Calculated properties

## CaTlSbBr3Cl3 (P1)
ωB97X results
remark: doubtful: it includes the strain energy of another functional's geometry
formation energy referenced to the P312 phases of CaTlSbCl6 and CaTlSbBr6: -1.484 meV/atom